## amorphous Ga-Zn oxide (Ga:Zn = 1:1), Ga atom (bonded to 4 O; 3.27 Å from the defect) at an O vacancy (charge +2; the missing O was bonded to 4 Zn; nearest metals Zn at 2.3 Å, Zn at 2.5 Å, Zn at 2.7 Å, Zn at 2.7 Å and Ga at 3.3 Å)
HSE06 on r2SCAN geometries results
remark: such values missed their lab check; a learned potential made the glass
⁷¹Ga QCC (C_Q): -17.4 MHz

## amorphous In-Ga oxide (In:Ga = 1:5), Ga atom (with a share of the trapped electrons; neighbours O at 1.90, 1.96 and 2.08 Å; nearest metal In at 2.66 Å; 1.69 Å from the defect) at an O vacancy holding one H (charge -1; as H on metal; the missing O was bonded to 1 In and 2 Ga; nearest metals Ga at 1.7 Å, In at 1.9 Å, Ga at 2.1 Å, Ga at 3.1 Å and Ga at 3.6 Å)
LAK on r2SCAN geometries results
remark: such values missed their lab check; a learned potential made the glass; metals trap two of the electrons, and in HSE06 such forms are almost never as stable as charge +1
⁷¹Ga QCC (C_Q): -39.4 MHz
EFG asymmetry parameter η: 0.41

## amorphous gallium-zinc oxide (5:1 Ga:Zn), Ga atom (bonded to 4 O; to 5 O without the defect; 3.67 Å from the defect) at an O vacancy (charge +2; the missing O was bonded to 3 Ga and 1 Zn; nearest metals Zn at 2.3 Å, Ga at 2.4 Å, Ga at 2.5 Å, Ga at 2.6 Å and Ga at 3.2 Å)
LAK on r2SCAN geometries results
remark: such values missed their lab check; a learned potential made the glass; includes a lasting rearrangement of the glass
⁷¹Ga QCC (C_Q): -16.2 MHz